DFT results

DFT-LDA predicts that the (11-20) surface of In2Ga3P5 (R3m) (7.9 Å film) (remark: doubtful: it includes the strain energy of another functional's geometry) has a surface formation energy of 0.83 J m⁻².

PET-MAD-S 1.6 (machine-learned potential) predicts that In2H2Cl3F (Fmmm) has a compression modulus of 53 GPa.